Simulation summary

Ge2Sn3S4Se6 (space group P3m1); rVV10; incompressibility 36 GPa
InGa4P4Sb (space group R3m); PBEsol; incompressibility 71 GPa